Computed values

- Al2SiO4(OH)2 [Pnma]: revPBE+D3 calculated least direct gap 5.46 eV